- B1 terbium monoarsenide: PW91 magnetic moment 3.45 μB/atom
- In<sub>5</sub>RhCe in P4/mmm, No. 123: r²SCAN magnetic moment 0.15 μB/atom
- TiTaO<sub>4</sub> in P2<sub>1</sub>/c, No. 14: vdW-DF-cx magnetic moment 0.16 μB/atom
- CaCu5-type LaNi5 in P6/mmm: GGA-PBE magnetic moment 0.19 μB/atom
- MnLi<sub>2</sub>Cl<sub>4</sub> in Fmmm, No. 69, +3% (001) biaxial strain: GGA-PBEsol magnetic moment 0.00 μB/atom
- layered perovskite Sr2RuO4 in I4/mmm: r²SCAN magnetic moment 0.29 μB/atom
- WVSe2Te2 in P-6m2, on the lattice of WMoSe2Te2: rev-vdW-DF2 magnetic moment 0.15 μB/atom
- MnTiSr<sub>2</sub>O<sub>6</sub> in P4/mmm, No. 123: PBE+U (remark: not the ground state) magnetic moment 0.30 μB/atom